Crystal & Space group & Case & Functional & Remark & Result \\
\hline
intermetallic MgNiIr & Imma & 193Ir nuclear gamma resonance (NGR) spectrum & r²SCAN & - & Mössbauer quadrupole splitting of iridium -2.72 mm/s; zz component of the Ir electric-field-gradient tensor in its principal axis system -17.5 ×10²¹ V/m²; Ir quadrupolar asymmetry parameter η$_Q$ 0.20 \\
ilmenite-type zinc metagermanate & - & zinc interstitial (Zn$_{\mathrm{i}}$), growth conditions most conducive to defect formation & r²SCAN with HSE06 band edges & further charges may be stable & formation energy with the Fermi level at midgap 0.36 eV \\
intermetallic Hf$_2$CrPt$_9$ & P4/mmm & - & r²SCAN + spin-orbit coupling & - & orbital magnetic moment of chromium with spins along c 0.072 Bohr magnetons; m$_{orb}$(Cr) for M ∥ [110] 0.091 Bohr magnetons \\
indium iridium oxide (InIrO$_4$) & I4$_1$md & - & r²SCAN & - & magnitude of the Ir quadrupole coupling constant 669 MHz; highest nuclear quadrupole resonance frequency of iridium 337 MHz \\
ZnInGaO4 & R3m & V on Ga's site, in the growth that favours it most & r²SCAN with HSE06 band edges & - & charge-state +1 formation energy (E$_F$ at the VB maximum) -2.06 eV; charge-state 0 formation energy (E$_F$ at the VB maximum) 0.66 eV \\
Ge1 Sb1 Sr4 & C2/c & 121Sb nuclear gamma resonance (NGR) spectrum & r²SCAN & - & chemical isomer shift of antimony with respect to InSb 1.07 mm/s; quadrupolar coupling constant at the Sb nucleus -2.91 mm/s; zz component of the Sb electric-field-gradient tensor in its principal axis system 6.65 ×10²¹ V/m²; Sb quadrupolar asymmetry parameter η$_Q$ 0.88 \\
CaLa2Al & P4/mmm & - & r²SCAN & - & magnitude of the La quadrupole coupling constant 31.5 MHz; highest nuclear quadrupole resonance frequency of lanthanum 6.59 MHz; Al quadrupolar asymmetry parameter η$_Q$ 0.04 \\
intermetallic AgAuZn$_{14}$ & Amm2 & - & r²SCAN & - & zz component of the Au electric-field-gradient tensor in its principal axis system -3.55 ×10²¹ V/m²; Au quadrupolar asymmetry parameter η$_Q$ 0.75; magnitude of the Au quadrupole coupling constant 46.9 MHz; highest nuclear quadrupole resonance frequency of gold 25.5 MHz \\
I1 La6 O12 & R-3 & - & r²SCAN & - & I–O nearest-neighbor distance 2.03 Å; La–O nearest-neighbor distance 2.34 Å \\
Mg2Pt2In & Immm & - & r²SCAN & - & visible transmittance T$_{vis}$ at a film thickness of 10 nm 48 % \\
fluorite calcium difluoride & - & substitutional vanadium on the calcium site, growth conditions most conducive to defect formation & r²SCAN with HSE06 band edges & - & charge-state +3 formation energy (E$_F$ at the VB maximum) -8.78 eV; charge-state +2 formation energy (E$_F$ at the VB maximum) -7.25 eV; charge-state +1 formation energy (E$_F$ at the VB maximum) -4.83 eV; charge-state 0 formation energy (E$_F$ at the VB maximum) 0.81 eV; charge-state -1 formation energy (E$_F$ at the VB maximum) 9.68 eV \\
intermetallic Zr$_3$Co$_2$RhGa$_3$ & P-62m & - & r²SCAN & - & minimum spin-wave velocity 47 km/s \\
intermetallic NiRh$_6$Ir & P4/mmm & - & r²SCAN & - & zz component of the Ir electric-field-gradient tensor in its principal axis system -1.36 ×10²¹ V/m²; Ir quadrupolar asymmetry parameter η$_Q$ 0.00 \\
monoclinic AlNbO4 & C2/m & V on Nb's site & r²SCAN with HSE06 band edges & - & trap level E$_t$ − E$_v$ (-1/-2) 4.90 eV; trap depth E$_c$ − E$_t$ (-1/-2) 0.22 eV \\
BaPt3 & R-3m & - & r²SCAN & - & visible transmittance T$_{vis}$ at a film thickness of 10 nm 36 % \\
Bi1 Sb3 Te6 & R3m & holes in the valence band & HSE06 + spin-orbit coupling & - & 300 K Seebeck coefficient when doped to 1e+21 carriers per cubic centimeter 11 μV/K \\